tetragonal (P42/nmc) Hf0.5Zr0.5O2 with C on 1.56% of the anion sites and compensating vacancies on 1.56% of the O sites (stress-free, one quasi-random Hf16Zr16CO62 cell) was studied in r2SCAN+rVV10, where its mean Bader charge of Hf equals 2.73 e, its mean Bader charge of Zr equals 2.67 e, its mean Bader charge of O equals -1.36 e and its mean Bader charge of C equals -1.94 e.